DFT results

## amorphous InGaZnO4 of low density (5.53 g/cm³), O vacancy holding one H (charge 0; as H on metal; the missing O was bonded to 1 In, 1 Ga and 1 Zn; nearest metals Ga at 1.7 Å, Zn at 2.2 Å, In at 2.6 Å, Zn at 3.1 Å and Zn at 3.5 Å)
HSE06 on r2SCAN geometries results
remark: not checked against measurements; a learned potential made the glass; this form is never the stable one in HSE06
standard deviation σ of the entire In, Ga and H hyperfine pattern in ESR: 683.6 mT
second-moment width √M_2 of the full In, Ga and H ESR hyperfine envelope omitting the nucleus with the largest share of M_2: 20.4 mT
participation ratio (PR) of the spin density as a fraction of a roughly 170-atom cell: 0.022

## a-InGaO (In:Ga = 3:1), O vacancy holding one H (charge 0; as H on metal; the missing O was bonded to 2 In and 1 Ga; nearest metals In at 2.0 Å, Ga at 2.2 Å, Ga at 2.9 Å, In at 3.3 Å and In at 3.6 Å)
LAK on r2SCAN geometries results
remark: not checked against measurements; a learned potential made the glass; it may ionize in a larger cell; this form is never the stable one in HSE06
standard deviation σ of the entire In, Ga and H hyperfine pattern in ESR: 721.4 mT
second-moment width √M_2 of the full In, Ga and H ESR hyperfine envelope omitting the nucleus with the largest share of M_2: 34.8 mT
participation ratio (PR) of the spin density as a fraction of a roughly 180-atom cell: 0.029

## amorphous form of Ga2O3, O vacancy holding one H (charge 0; as H on metal; the missing O was bonded to 3 Ga; nearest metals Ga at 1.9 Å, Ga at 2.1 Å, Ga at 2.1 Å, Ga at 3.1 Å and Ga at 3.6 Å)
LAK on r2SCAN geometries results
remark: not checked against measurements; a learned potential made the glass; this form is never the stable one in HSE06
standard deviation σ of the entire In, Ga and H hyperfine pattern in ESR: 178.1 mT
second-moment width √M_2 of the full In, Ga and H ESR hyperfine envelope omitting the nucleus with the largest share of M_2: 13.7 mT
participation ratio (PR) of the spin density as a fraction of a roughly 180-atom cell: 0.024

## amorphous multicomponent oxide with In, Ga and Zn cations in a mole ratio of 2:1:1, O vacancy with one H 2.4 Å away (charge 0; as H on metal; the missing O was bonded to 1 In and 2 Ga; the metals nearest to the vacant site are In at 1.8 Å, In at 2.4 Å, Ga at 2.6 Å, Zn at 3.0 Å and Ga at 3.5 Å)
HSE06 on r2SCAN geometries results
remark: not checked against measurements; a learned potential made the glass; this form is never the stable one in HSE06
standard deviation σ of the entire In, Ga and H hyperfine pattern in ESR: 590.8 mT
second-moment width √M_2 of the full In, Ga and H ESR hyperfine envelope omitting the nucleus with the largest share of M_2: 3.8 mT
participation ratio (PR) of the spin density as a fraction of a roughly 170-atom cell: 0.022

## a-GaZnO (Ga:Zn = 2:1), O vacancy (charge +1; the missing O was bonded to 2 Ga and 2 Zn; nearest metals Zn at 1.8 Å, Zn at 1.8 Å, Ga at 2.1 Å, Ga at 2.4 Å and Ga at 3.5 Å)
r²SCAN results
remark: not checked against measurements; a learned potential made the glass; this form is never the stable one in HSE06
standard deviation σ of the entire In, Ga and H hyperfine pattern in ESR: 4.7 mT
second-moment width √M_2 of the full In, Ga and H ESR hyperfine envelope omitting the nucleus with the largest share of M_2: 3.9 mT
participation ratio (PR) of the spin density as a fraction of a roughly 170-atom cell: 0.051

## a-InZnO (In:Zn = 2:1), O vacancy holding one H (charge 0; with one electron trapped on metals)
LAK on r2SCAN geometries results
remark: not checked against measurements; a learned potential made the glass; such forms are almost never the stable ones; most sites may ionize in a larger cell; some sites aren't minima in HSE06; some sites ionize in HSE06; some sites have a separate and much higher structure than the next lower charge's
average overall EPR linewidth (standard deviation) from In, Ga and H hyperfine interactions for 11 sites: 310.6 mT
SD of the complete ESR hyperfine pattern from In, Ga and H (minimum of 11 sites): 161.4 mT
maximum standard deviation of the full EPR spectrum due to In, Ga and H hyperfine coupling among 11 sites: 525.7 mT
1σ spread over 11 sites in the rms width of the full EPR spectrum due to In, Ga and H hyperfine splittings: 121.6 mT

## amorphous In-Zn oxide (In:Zn = 1:1), O vacancy with one H 2.7 Å away (charge 0; as H on metal; the missing O was bonded to 2 In and 1 Zn; the metals nearest to the vacant site are In at 1.7 Å, Zn at 2.1 Å, In at 2.2 Å, In at 3.1 Å and Zn at 3.7 Å)
r²SCAN results
remark: not checked against measurements; a learned potential made the glass; this form is never the stable one in HSE06
standard deviation σ of the entire In, Ga and H hyperfine pattern in ESR: 221.1 mT
second-moment width √M_2 of the full In, Ga and H ESR hyperfine envelope omitting the nucleus with the largest share of M_2: 7.6 mT
participation ratio (PR) of the spin density as a fraction of a roughly 160-atom cell: 0.044

## a-GaZnO (Ga:Zn = 1:5), O vacancy with one H 3.4 Å away (charge 0; as H on metal; the missing O was bonded to 1 Ga and 3 Zn; the metals nearest to the vacant site are Ga at 1.6 Å, Zn at 1.9 Å, Zn at 2.4 Å, Zn at 2.5 Å and Zn at 3.3 Å)
HSE06 on r2SCAN geometries results
remark: not checked against measurements; a learned potential made the glass; the structure isn't a minimum in HSE06; this form is never the stable one in HSE06
standard deviation σ of the entire In, Ga and H hyperfine pattern in ESR: 51.9 mT
second-moment width √M_2 of the full In, Ga and H ESR hyperfine envelope omitting the nucleus with the largest share of M_2: 0.2 mT
participation ratio (PR) of the spin density as a fraction of a roughly 150-atom cell: 0.046

## a-InGaO (In:Ga = 1:2), O vacancy holding one H (charge 0; as H on metal; the missing O was bonded to 1 In and 3 Ga; nearest metals Ga at 1.4 Å, Ga at 2.2 Å, In at 2.3 Å, Ga at 2.7 Å and Ga at 3.3 Å)
HSE06 on r2SCAN geometries results
remark: not checked against measurements; a learned potential made the glass; it may ionize in a larger cell; this form is never the stable one in HSE06
standard deviation σ of the entire In, Ga and H hyperfine pattern in ESR: 604.4 mT
second-moment width √M_2 of the full In, Ga and H ESR hyperfine envelope omitting the nucleus with the largest share of M_2: 36.0 mT
participation ratio (PR) of the spin density as a fraction of a roughly 180-atom cell: 0.030

## a-GaZnO (Ga:Zn = 1:2), O vacancy (charge +1; the missing O was bonded to 3 Ga and 1 Zn; nearest metals Ga at 1.7 Å, Ga at 1.9 Å, Ga at 2.3 Å, Zn at 2.4 Å and Ga at 3.1 Å)
r²SCAN results
remark: not checked against measurements; a learned potential made the glass; this form is never the stable one in HSE06
standard deviation σ of the entire In, Ga and H hyperfine pattern in ESR: 35.7 mT
second-moment width √M_2 of the full In, Ga and H ESR hyperfine envelope omitting the nucleus with the largest share of M_2: 16.2 mT
participation ratio (PR) of the spin density as a fraction of a roughly 160-atom cell: 0.072

## amorphous Ga-Zn oxide (Ga:Zn = 1:1), O vacancy (charge +1; the missing O was bonded to 2 Ga and 1 Zn; nearest metals Ga at 1.6 Å, Ga at 2.0 Å, Zn at 2.4 Å, Zn at 3.1 Å and Zn at 3.2 Å)
LAK on r2SCAN geometries results
remark: not checked against measurements; a learned potential made the glass; this form is never the stable one in HSE06
standard deviation σ of the entire In, Ga and H hyperfine pattern in ESR: 69.6 mT
second-moment width √M_2 of the full In, Ga and H ESR hyperfine envelope omitting the nucleus with the largest share of M_2: 2.4 mT
participation ratio (PR) of the spin density as a fraction of a roughly 160-atom cell: 0.042

## amorphous multicomponent oxide with In, Ga and Zn cations in a mole ratio of 2:1:2, O vacancy holding one H (charge 0; as H on metal; the missing O was bonded to 1 In and 3 Zn; nearest metals Zn at 1.8 Å, Zn at 2.3 Å, Zn at 2.3 Å, In at 3.1 Å and Zn at 3.6 Å)
LAK on r2SCAN geometries results
remark: not checked against measurements; a learned potential made the glass; this form is never the stable one in HSE06
standard deviation σ of the entire In, Ga and H hyperfine pattern in ESR: 574.5 mT
second-moment width √M_2 of the full In, Ga and H ESR hyperfine envelope omitting the nucleus with the largest share of M_2: 7.1 mT
participation ratio (PR) of the spin density as a fraction of a roughly 160-atom cell: 0.034